Q: What does DFT-HSE06 give for the point defect Ni(Fe) in diiron boride [I4/mcm] (1 in every 16 substituted)?
A: The density of states within about 0.4 eV of the Fermi level is 0.296 states/eV per atom, the spin polarisation near the Fermi level is -19.58 %, the net spin moment of the cell is 38.5 μB and the largest spin moment on one atom is 2.956 μB.

Q: What does DFT-HSE06 give for a film with its surfaces parallel to the (110) planes of SrLa4Ag5 intermetallic (~8 Å thick, outermost Ag replaced by Cd)?
A: The work function is 3.25 eV.

Q: What does DFT-PBEsol give for Fe2PdMn2Co4 intermetallic [C2/m] (remark: doubtful)?
A: The net magnetic moment is 0.54 μB/atom.

Task: estimate the DFT-r2SCAN result for the point defect V(Zn)^{0} in Pt5ZnAl2 intermetallic [Cmmm] (32 atoms/cell).
Answer: density of states within about 0.4 eV of the Fermi level 0.323 states/eV per atom